Computed values

- VCl₄···SiCl₃ pre-reaction complex for gas-phase abstraction leading to VCl₃ + SiCl₄, triplet state: PBE0-D3(BJ)//ωB97X-D3(BJ) (remark: not checked against measurements) enthalpy at 298 K relative to the separated reactants -11.4 kJ/mol